{"formula": "hydrolysis of the Si–Ge bond in the SiGe cluster model SiF3-Ge(GeH3)3 by H2O in aqueous solution", "case": "associative reaction in pure water with 3 more waters included explicitly", "xc": "ωB97M-V/C-PCM//B3LYP-D4", "remark": "this method missed its lab check; in ωB97M-V/SMD it lies below a neighboring minimum, so is no barrier from that side", "free energy of the third activated complex (H transfer) relative to the sum of the individual reactant free energies at 25 °C [kJ mol⁻¹]": 50.6}
{"formula": "pristine monoclinic HfO2(001)", "case": "surface Hf atom (bonded to 5 O and H, and to C of the adsorbate; 0.8 Å below the adsorbate-free surface's top heavy atom) beside intact adsorbed GaMe3, at a coverage of 0.95/nm²", "xc": "r²SCAN ΔSCF on r²SCAN+rVV10 geometries", "remark": "its lab check passed, but had no case like this; the surface is metastable, as it has a lower form; its calibration, in a metal, may not carry over; less sure for a transition metal in a compound", "Hf 4f7/2 core-level binding energy (CLBE, from the surface's pre-adsorption vacuum level, aligned to one measured peak) [eV]": 22.15}
{"formula": "pristine In0.5Ga0.5As(110) surface", "case": "etch step (*As)2(*AsBr)InBr → the surface without it + InBr(g) (InBr leaving; once the site has reacted with 1 Br2), 1.46 nm^2 surface supercell", "xc": "rev-vdW-DF2//r²SCAN+rVV10", "remark": "not checked against measurements; the alloy is an ordered stand-in", "overall reaction energy to the desorbed products [eV]": 1.95, "product desorption energy [eV]": 0.93}
{"formula": "hydrogen interstitial in a-SnO2", "case": "S6 (156-atom structural model)", "xc": "r2SCAN", "remark": "a learned potential made the glass; not checked against measurements; the RPA puts such levels lower in energy", "conduction band minimum minus the (+1/-1) transition level from the lowest formation energy over sites in each charge state (only the hydride included for -1) [eV]": -1.35, "(+1/-1) charge transition level below the conduction band minimum, between the most stable site of each charge state [eV]": -0.70}
{"formula": "Ruddlesden-Popper-type Sr5Ti4O13 with 1 K and 1 Ta substituting for Sr and Ti, respectively, per 2 formula units", "case": "lowest-energy configuration found, zero stress, space group C2", "xc": "r²SCAN+rVV10", "remark": "not checked against measurements", "effective number of nearest neighbors around K": 8.8, "largest potassium shift from the ideal position [Å]": 0.10, "average Ti–ligand bond length [Å]": 1.947, "minimum bond length around Ti [Å]": 1.837, "effective number of nearest neighbors around Ti": 5.8, "largest titanium shift from the ideal position [Å]": 0.19}
{"formula": "reconstructed clean C54-TiSi2(001) after adsorption of 3.8 F per nm²", "case": "1.57 nm^2 surface supercell", "xc": "rev-vdW-DF2//r²SCAN+rVV10", "remark": "a rebuilt layer, which a real surface needn't reach", "electron work function [eV]": 5.58, "work function shift with respect to the unmodified surface [eV]": 1.00}
{"formula": "V_O–F complex near the m-HfO2(001)/a-SiO2 interface", "case": "2.5 Å from interface 1, on the monoclinic HfO2 side", "xc": "r2SCAN", "remark": "one site in one model; not checked against measurements", "F binding energy at fixed charge state q = +1 (free-atom reference, positive = bound) [eV]": 6.96, "binding energy (positive if bound) relative to a free F atom (Fermi level at the VBM of monoclinic HfO2) [eV]": 4.15, "binding energy (positive if bound) relative to a free F atom (Fermi level at mid-gap of monoclinic HfO2) [eV]": 6.44, "binding energy (positive if bound) relative to a free F atom (Fermi level at the CBM of monoclinic HfO2) [eV]": 4.80}
{"formula": "rhombohedral BaO3Ti", "case": "substitutional Er impurity at the Ti site", "xc": "r²SCAN with HSE06 band edges", "remark": "a further charge may be stable; this method missed its lab check", "most positive stable charge [e]": 1, "lowest value of q among the stable charge states [e]": -1}